DFT results

Crystal; Symmetry; System; Method; Remark; Result
Bi3Sr; Pm-3m; -; r²SCAN+rVV10; -; cell volume per atom 32 Å3/atom
VTaO3; R3c; -; DFT (r2SCAN); -; "volumetric mass density 8.43 g/cm3; ΔE vs. competing phases 121 meV atom⁻¹; E_coh per atom 6.80 eV atom⁻¹; density of states at the Fermi level 0.08 per eV per atom"
Zr2TaRe3; R-3m; -; DFT (r2SCAN); -; net magnetization 0.0 Bohr magnetons per atom
Sr2SiO4; Pnma; (210) surface; DFT (r2SCAN); -; surface formation energy 0.9 J m⁻²
W3HfNiO12; R-3; -; r²SCANh; -; cell volume per atom 18 Å3/atom
Bi7Pt2Ba3; P2/m; (100)-oriented surface; r²SCAN+rVV10; -; surface formation energy 0.5 J m⁻²
Pd2Os2Hf3; I4/mmm; -; DFT-PBEsol; -; "volumetric mass density 16.13 g/cm3; ΔE vs. competing phases 21 meV atom⁻¹; density of states at the Fermi level 0.33 per eV per atom"
W12In11CuO48; Fmmm; -; r²SCAN+U; the magnetic order is undecided; "largest site-resolved magnetic moment 0.45 Bohr magnetons; Js 0.13 T; min(E_non-FM) − EFM -1 meV per magnetic atom"
Tc2SmGe2; I4/mmm; (103)-oriented surface; DFT (r2SCAN); -; surface formation energy 1.3 J m⁻²
Zr2B3; Cmcm; -; DFT (r2SCAN); -; formation energy -0.9 eV atom⁻¹
Lu3HfV4O12; Pm; -; DFT (r2SCAN); -; "volumetric mass density 8.43 g/cm3; E_coh per atom 6.83 eV atom⁻¹; density of states at the Fermi level 0.17 per eV per atom"
VTi2O6; P42/mnm; -; r²SCAN+U; -; net magnetization 0.0 Bohr magnetons per atom
ordered AlSb0.5As0.5; Pmm2; -; G0W0 with spin-orbit coupling; -; calculated band-gap energy 1.3 eV
As12SeS8; P-1; -; r²SCAN+rVV10; -; "shear modulus 6 GPa; Young's modulus E 16 GPa"
Al17PdCo21Te2; R3m; -; DFT (r2SCAN); -; formation energy -0.4 eV atom⁻¹
In5ZnMg6; P2/m; H_i defect; DFT (r2SCAN); -; "H binding energy (one added atom) -0.36 eV; ΔV_rel(H_i) 5.3 Å³; net spin moment change of the simulation cell after inserting one hydrogen atom 0.00 Bohr magnetons"
NaHf3TaC3Se2; R3m; (0001) surface; the study of adsorption in HSE06 (starting from r²SCAN's structures); on one of two sides that nearly tie; HSE06 adsorption energy of O 1.98 eV
barium tellurite; P21/m; -; DFT (r2SCAN); -; formation energy -2.1 eV atom⁻¹
ThAl2BaO6; P-1; -; DFT (r2SCAN); -; formation energy -3.4 eV atom⁻¹
half-Heusler titanium cobalt antimonide; -; (100)-oriented surface, treated as non-magnetic; DFT (r2SCAN); -; surface formation energy 2.1 J m⁻²
InZnAgSe3; Cm; (010)-oriented surface; r²SCAN+rVV10; -; E_vac − E_VBM 5.7 eV
Zr8Ba9TeO27; Cm; -; DFT (r2SCAN); -; formation energy -3.4 eV atom⁻¹
rock salt strontium telluride; -; -; r²SCAN+rVV10; -; formation energy -2.0 eV atom⁻¹
ZnMgSi2P4; I-4; -; hybrid DFT (HSE06); -; calculated direct band gap 1.99 eV